First-principles data

## hexagonal GaN, Cd-Mg pair (Cd_{Ga}–Mg_{Ga}), charge -1, spin 1/2, about Cs symmetry, nucleus: Ga with 4 N at 1.91 to 1.95 Å, 1.91 Å from the atom with the most spin, mean of 2 alike
r2SCAN on HSE06 geometries results
remark: the isotropic part lacks core polarization; in a test radical the isotropic part was over 25% off the all-electron value
A_iso(⁶⁹Ga): -82.7 MHz
dipolar hyperfine coupling T(⁶⁹Ga) (A∥ = A_iso + 2T): -1.55 MHz

## amorphous In-Ga-Zn-O (In:Ga:Zn = 2:3:1), O atom (bonded to 1 In, 1 Ga and 1 Zn; 3.68 Å from the defect) at interstitial H (charge -1; as a hydroxyl; nearest metals Ga at 2.6 Å, Ga at 2.6 Å, Ga at 2.8 Å, Ga at 3.4 Å and Zn at 3.4 Å)
r2SCAN results
remark: such values missed their lab check; a learned potential made the glass; it may ionize in a larger cell; metals trap two of the electrons, and in HSE06 such forms are almost never as stable as charge +1
C_Q(¹⁷O): 4.45 MHz
EFG tensor asymmetry: 0.23

## individual copper adatom on a two-monolayer pseudomorphic silver film on Pt(111)
RPBE results
remark: the same calculation in r2SCAN+rVV10 missed its lab check on metal adatoms; the added element's arrangement is assumed
energy of adsorption from the free atom (negative for stable adsorption): -1.980 eV

## ordered Hf0.5Zr0.5O2 (Pc, #7), C-Mg pair (C_{O}–Mg_{Hf}), polar orthorhombic phase, Hf and Zr in alternate (001) planes, charge -1, spin 1/2, on the O site with 2 Hf and 1 Zr at a mean 2.11 Å, about C1 symmetry, nucleus: O with 2 Zr at 2.10 to 2.21 Å, 1 Mg at 2.17 Å and 1 Hf at 2.18 Å, 2.75 Å from the atom with the most spin
DD-PBE0 on HSE06 geometries results
¹⁷O Fermi contact term: -20.4 MHz
electron–nuclear dipolar coupling constant T for ¹⁷O (A∥ = A_iso + 2T): -5.88 MHz
¹⁷O quadrupole coupling constant: 1.42 MHz
spin-up minus spin-down electron count in the atom's Voronoi cell: 0.042 electrons

## amorphous In-Ga-Zn-O (In:Ga:Zn = 1:3:2), O atom (bonded to 2 Ga and 1 Zn; 2.93 Å from the defect) at interstitial H (charge +1; as a hydroxyl; nearest metals Ga at 2.4 Å, In at 2.6 Å, Ga at 2.7 Å, Zn at 2.9 Å and Ga at 3.2 Å)
r2SCAN results
remark: not checked against measurements; a learned potential made the glass; without the cell's charged background, about 0.2 eV higher per unit of positive charge; with the core hole its sign may differ
initial-state O 1s core-level binding energy shift relative to the O average in the defect-free film: 0.14 eV
initial-state O 1s core-level binding energy shift relative to the same atom in the defect-free structure: 0.06 eV

## amorphous In-Ga-Zn-O (In:Ga:Zn = 1:2:1), O atom (bonded to 1 In, 1 Ga and 1 Zn; 3.28 Å from the defect) at an O vacancy with one H 3.9 Å away (charge -1; as H on metal; the missing O was bonded to 1 In, 2 Ga and 1 Zn; the metals nearest to the vacant site are Ga at 1.8 Å, In at 2.0 Å, In at 2.2 Å, Zn at 2.5 Å and In at 3.2 Å)
LAK on r2SCAN geometries results
remark: such values missed their lab check; a learned potential made the glass; the structure isn't a minimum in HSE06; metals trap two of the electrons, and in HSE06 such forms are almost never as stable as charge +1
C_Q(¹⁷O): 4.64 MHz

## hydroxylated m-HfO2(-111) surface (OH coverage: 2.3 nm⁻² terminal, 2.3 nm⁻² bridging), band of the O-H stretch of OH bonded to Hf and Mo (one mode per cell) at the reacting site after the step O-MoF5* + H2O → O-MoF4(OH)* + HF (earlier: MoF6 binds at O-H and loses F as HF), simulation cell of 1.3 nm²
rev-vdW-DF2 results
remark: not checked against measurements; other bonds also changed, which the equation doesn't show; the product may have lower forms
IR intensity per cell with the field normal to the surface: 22 km/mol

## a-SiO2 with 2.1 OSiMe3/nm² and 2.1 OH/nm², surface O atom (bonded to H and Si, and to Hf of the adsorbate; 3.3 Å below the adsorbate-free surface's top heavy atom; one of 2 alike) beside intact adsorbed HfF4, areal coverage of 0.69 per square nanometer
HSE06 ΔSCF on r2SCAN+rVV10 geometries results
remark: its lab check passed, but had no case like this; one small patch, and a learned potential made the glass; the surface is metastable, as it has a lower form
O 1s core-level binding energy (CLBE, from the surface's pre-adsorption vacuum level, aligned to one measured peak): 538.62 eV
O 1s BE shift from the substrate signal: 1.08 eV

## gaseous PMe2(tBu), name: (tert-butyl)dimethylphosphine
G0W0@ωB97X-D3(BJ)//ωB97X-D3(BJ) results
remark: not checked against measurements
binding energy of occupied level 14 counted down from the HOMO, degenerate levels counted once: 22.3 eV
binding energy of occupied level 15 counted down from the HOMO, degenerate levels counted once: 23.4 eV
binding energy of occupied level 16 counted down from the HOMO, degenerate levels counted once: 25.5 eV

## Rh (Fm-3m, #225), random substitution of rhodium by silver, defect-to-lattice-site ratio 5.8:100
PBEsol results
atomic RMSD from ideal lattice sites: 0.04 Å
greatest principal strain in any simulation cell with respect to the perfect crystal of equal volume, uncertain by ≤2 points: 0.1 %

## bare (10-10) face of AlN, reaction N2H4(g) → NH2* + NH2* (dissociative adsorption; NH2 goes to the Al atom and NH2 to the N atom) at two top atoms that face each other across a trough (bare Al and bare N), simulation cell of area 1.23 nm²
transition-state theory on rev-vdW-DF2//r2SCAN+rVV10 results
remark: r2SCAN+rVV10 missed its lab check on barriers
base-10 logarithm of the forward reaction rate (s⁻¹ per vacant site) for the gaseous reactant at 1 Torr and 1100 °C: 3.7
base-10 logarithm of the forward reaction rate (s⁻¹ per vacant site) for the gaseous reactant at 1 Torr and 1350 °C: 3.7
base-10 logarithm of the forward reaction rate (s⁻¹ per vacant site) for the gaseous reactant at 1 Torr and 1600 °C: 3.7
log10(k/s⁻¹) from the adsorbed state at 1100 °C: 6.6
log10(k/s⁻¹) from the adsorbed state at 1350 °C: 8.0
log10(k/s⁻¹) from the adsorbed state at 1600 °C: 9.0

## CH3CH2CH3 on the mixed silicon/titanium-terminated Ti5Si3 (0001) surface
rev-vdW-DF2 results
remark: this method missed its lab check on binding energies; the program warned about an electronic state
adsorption free energy in the harmonic approximation at 200 °C and 10 Pa: 0.71 eV
adsorption free energy in the harmonic approximation at 300 °C and 10 Pa: 0.95 eV
adsorption free energy in the harmonic approximation at 400 °C and 10 Pa: 1.18 eV

## zircon (ZrSiO4), N incorporated on the O sublattice (N_{O}), charge +2, spin 1/2, about C1 symmetry, nucleus: O with 1 Si at 1.60 Å and 2 Zr at 2.15 to 2.35 Å, 2.5 Å from the atom with the most spin
PBEsol on HSE06 geometries results
remark: a lower, rearranged state exists
¹⁷O Fermi contact term: -3.95 MHz
electron–nuclear dipolar coupling constant T for ¹⁷O (A∥ = A_iso + 2T): -11.2 MHz
¹⁷O quadrupole coupling constant: -2.62 MHz
spin-up minus spin-down electron count in the atom's Voronoi cell: 0.069 electrons

## pristine Co(0001), Mo atom (bonded to O and 4 Cl, and to 2 Co of the surface) of intact adsorbed MoOCl4, areal coverage of 1.19 per square nanometer
r2SCAN+rVV10 results
remark: at best metastable, as a reacted form is lower
d(Mo–O): 1.92 Å
shortest Mo-Cl bond distance: 2.31 Å
longest Mo–Cl bond length: 2.66 Å
distance from Mo to the nearest surface Co atom: 2.44 Å
distance from Mo to the farthest surface Co atom bonded to it: 3.15 Å
vertical distance above the highest heavy atom of the adsorbate-free surface: 2.1 Å

## BN (F-43m), Bi on B's site
r2SCAN with HSE06 band edges results
remark: spin-orbit coupling matters here, and is left out; not converged with the cell's size; the host's gap may be too narrow
(1+/0) level relative to the valence band maximum: 3.97 eV
(1+/0) level's depth below the conduction band minimum: 1.82 eV

## zinc-blende GaP (F-43m, #216), Mg-vacancy pair (Mg_{Ga}–V_{P}), charge +2, atom: P with 3 Ga at 2.32 to 2.36 Å and 1 Mg at 2.41 Å, 2.4 Å from the defect
r2SCAN results
P Bader charge q (ground state): -1.10 e
change in P Bader charge relative to the perfect crystal: -0.30 e

## HfSiO4 (I4_1/amd, #141), Sc incorporated on the Hf sublattice (Sc_{Hf}), net magnetization 1 μB (q = 0), 0 μB (q = -1)
DD-r2SCAN results
remark: the same atoms are lower as another defect
(0/1-) level relative to the valence band maximum: 1.12 eV
(0/1-) level's depth below the conduction band minimum: 7.46 eV

## reaction 5 MoO2Cl2(g) + 31/2 SiH3N(CH3)2(g) → Mo5Si3(s) + 5/2 SiCl4(g) + 31/2 CH3NCH2(g) + 10 SiO(g) + 31 H2(g)
ωB97M-V with measured sublimation enthalpies and rev-vdW-DF2's formation energy of the solid results
remark: this method missed its lab check
ΔH(298 K) of reaction: 17.25 eV

## beta-Ga2O3 (C2/m, #12), Li-Ti pair (Li_{Ga}–Ti_{Ga}), charge +2, spin 3/2, on the Ga site with 4 O at a mean 1.84 Å and the Ga site with 6 O at a mean 2.00 Å, about Cs symmetry, nucleus: Li with 4 O at 1.84 to 1.93 Å, part of the defect, 1.93 Å from the atom with the most spin
r2SCAN on HSE06 geometries results
remark: the ground state is unsure
isotropic hyperfine constant a(⁷Li): -3.17 MHz
axial component b of the ⁷Li hyperfine tensor (A∥ = A_iso + 2b): -0.70 MHz
⁷Li quadrupolar coupling constant CQ: 0.07 MHz
spin-up minus spin-down electron count in the atom's Voronoi cell: -0.010 electrons

## OsAl (Pm-3m), free-standing 0.57 nm diameter [111] nanowire, 10 atoms per repeat, as Al5Os5
r2SCAN results
remark: not checked against measurements; partly reconstructed from the ideal cut; magnetic here, unlike the bulk, perhaps spuriously
energy per atom relative to the bulk crystal at 0 K: 1.650 eV atom⁻¹
excess energy per unit nominal surface area at 0 K: 2.82 J/m2

## Ta4N3 (I4/mmm, #139), Mo hopping between interstitial positions, defect rock salt, vacancies ordered
PBEsol on r2SCAN geometries results
remark: not checked against measurements; a lower path may be missing
migration barrier in all three dimensions: 2.74 eV
formation energy of the highest transition state for Mo migration, referenced to bulk Mo: 10.89 eV

## β-Si3N4, C-Ge pair (C_{Si}–Ge_{Si}), total magnetic moment 0 μB for q = -2 and 1 μB for q = -3, metastable configuration at q = -2
DD-r2SCAN results
remark: one charge is never the lowest (negative U); such values missed their lab check
vertical absorption energy for exciting an electron from the defect at charge -3 to the conduction band: 2.95 eV
Eem for hole capture at q = -3 (vertical, if radiative): 4.00 eV

## hexagonal La2O3 (P-3m1), N on O's site next to Si on La's site, charge 0, at a 4-fold site of O, C1 but nearly Cs symmetry, local vibrational mode: the 3rd highest of 5
RPBE at r2SCAN's lattice results
remark: its lab check passed, but had no case like this
harmonic wavenumber ν̃: 740 cm^-1

## R3m γ-InSe with 2% Sn_In (Sn concentration 3.4×10²⁰ cm⁻³), bulk layered crystal, periodic array of neutral dopants, site beside 3 Se and 1 In (in its layer's upper half, along z), at the undoped r2SCAN+rVV10 lattice, site symmetry m, no spin-orbit coupling
LAK on r2SCAN+rVV10 geometries results
remark: not checked against measurements; another form is close in energy, and other methods may prefer it
VBM energy of the doped crystal relative to the pristine VBM, after alignment at the host cores: -0.012 eV
spectral weight retained by the valence band edge: 99 %
Sn character of the VBM: 0.4 %
difference in valence band edge energy between spin channels (minority minus majority): 0.007 eV